We ran r2SCAN on Al₆PAs₂Sb₃ (space group Cm) and found that its average distance from the Al site to its 4 nearest neighbors is 2.555 Å.
We ran HSE06 on strontium trisulfide (SrS₃) (space group Aea2) (+2.4% biaxial strain in the (001) plane) and found that its cell parameter a is 7.154 Å, its lattice constant b is 8.271 Å, its unit-cell parameter c is 7.056 Å, its crystallographic density Dx is 2.924 g/cm3, its average nearest-neighbor distance ⟨dNN⟩ is 2.306 Å and its min. Sr–1NN distance is 3.050 Å.
We ran r2SCAN on BaIrGeO₆ (space group P312) (+2% biaxial strain in the (0001) plane, other dimensions held) and found that its average nearest-neighbor distance ⟨dNN⟩ is 2.020 Å, its min. Ba–1NN distance is 2.723 Å and its first-shell Ba bond distance (max.) is 2.723 Å.
We ran r2SCAN on Co₇Al (space group Fm3̄m) (+0.8% biaxial strain in the (001) plane) and found that its volume is 11.1 Å3/atom.
When In₆AsP₅ (space group P31m) (+4.5% shear strain between [11-20] and [1-100]) is calculated with PBEsol, the strain energy is 5.026 meV per atom and the stress in shear is 1.385 GPa.
We ran PBEsol on Pt4CuAl5 (space group P4/mmm) and found that its volume is 14.2 Å3/atom.
We ran HSE06 on NaCrHfTe₄ (space group Cm) (spins ferromagnetic) and found that its theoretical band gap is 0.52 eV.
We ran r2SCAN on AgHgInTe3 (space group Cm) and found that its volume is 34.6 Å3/atom.